At the r²SCAN level, HfTiZr4N2 (C2/m) shows an average distance between Ti and its 2 nearest neighbours of 2.055 Å.